PBEsol+U gives Sr3CaIrO6 (space group R-3c) a static dielectric constant κ of 15.4. r2SCAN meta-GGA gives tetragonal Y<sub>2</sub>Hf<sub>2</sub>O<sub>5</sub>Se<sub>2</sub> (space group I4/mmm, no. 139) a static dielectric constant κ of 15.5. r²SCAN and r²SCAN+rVV10 gives orthorhombic HgC<sub>10</sub>N<sub>2</sub>H<sub>8</sub>Br<sub>2</sub> (space group Cmmm, no. 65) (remark: has imaginary modes) a static dielectric constant κ of 6.5. r²SCAN and r²SCAN+rVV10 predicts that tetragonal K<sub>2</sub>SnBr<sub>6</sub> (potassium tin bromide) (space group P4/mnc, no. 128) (remark: has imaginary modes) has a static dielectric constant κ of 8.2.